DFT results

Crystal & Symmetry & System & Theory & Maximum phase-matched d_eff at 1064 nm [pm/V] & Phase-matched figure of merit d_eff²/n³ at 1064 nm [pm²/V²] & Orientationally averaged second-order non-linear coefficient d for a 1064 nm pump [pm/V] & d_max at 1064 nm for E(2ω) ∥ E(ω) [pm/V] \\
\hline
Rb2K(TeO3)F & Cm & wavelength: 1064 & at 1064 nm, LDA carried to HSE06's gap by Miller's rule & 1.42 & 0.472 & 1.44 & 2.01 \\
LiCdPS4 & I-4, no. 82 & wavelength: 1064 & at 1064 nm, r2SCAN carried to HSE06's gap by Miller's rule & 0.00 & 0.00 & 8.72 & 11.92 \\